RPBE on r²SCAN geometries predicts that vacancy-mediated Cr diffusion in Si2 Ti1 (Cmcm, no. 63) (on Ti's site, paired with a vacancy of Ti, axes a < c < b) (remark: not checked against measurements) has an E_b(solute–vacancy), with E_b > 0 for attraction of 0.09 eV.
r2SCAN gives vacancy-mediated Y diffusion in Al1 Os1 (Pm-3m, no. 221) (on Al's site, paired with a vacancy of Al) (remark: not checked against measurements; in the lowest pair an atom of Os has filled the Al vacancy and left its own site empty) an E_b(solute–vacancy), with E_b > 0 for attraction of 0.73 eV.
PBEsol on r²SCAN geometries gives vacancy-mediated Au diffusion in Ru1 Si1 (Pm-3m, no. 221) (on Si's site, paired with a vacancy of Si) (remark: not checked against measurements; may not be converged with the cell's size) an E_b(solute–vacancy), with E_b > 0 for attraction of -0.12 eV.
RPBE on r²SCAN geometries gives vacancy-mediated Pd diffusion in N1 Nb1 (P-6m2, no. 187) (on N's site, paired with a vacancy of N) (remark: not checked against measurements; the host rearranges differently round the pair and the lone vacancy) an E_b(solute–vacancy), with E_b > 0 for attraction of 0.64 eV.
RPBE on r²SCAN geometries predicts that vacancy-mediated Ni diffusion in C1 Zr1 (Fm-3m, no. 225) (on Zr's site, paired with a vacancy of Zr) (remark: not checked against measurements) has an E_b(solute–vacancy), with E_b > 0 for attraction of 2.73 eV.
PBEsol on r²SCAN geometries predicts that vacancy-mediated Ca diffusion in Hf1 N1 (Fm-3m, no. 225) (on Hf's site, paired with a vacancy of Hf) (remark: not checked against measurements) has an E_b(solute–vacancy), with E_b > 0 for attraction of 0.03 eV.
r2SCAN predicts that Ge migration by the vacancy mechanism in Ta2AlC (P63/mmc) (on Al's site, paired with a vacancy of Al) (remark: not checked against measurements) has an E_b(solute–vacancy), with E_b > 0 for attraction of 0.28 eV.